crystal; theory; work of separation [J/m2]; minimum atom–atom distance between film and substrate [Å]; potential step due to the interface dipole [eV]
film of Sr2In2O5(100) on cubic germanium telluride (100); r2SCAN+rVV10; 2.18; 1.78; -0.911